First-principles data

compound & system & theory & remark & d(C_ads–Mo_surf), shortest [Å] & d(H_ads–Mo_surf), shortest [Å] & d(O_ads–Mo_surf), shortest [Å] & length of the longest C-H bond within the adsorbed species [Å] & r(C–C) within the adsorbate [Å] & r(C–O) within the adsorbate [Å] \\
\hline
CH$_2$CH$_2$OH on CH$_2$CHCHCH$_2$/Mo(110) at a precoverage of 1.8 CH$_2$CHCHCH$_2$/nm² & 1.12 nm² cell & rev-vdW-DF2 & the layer has a lower arrangement that the search missed & 2.32 & 2.15 & 2.34 & 1.13 & 1.50 & 1.50 \\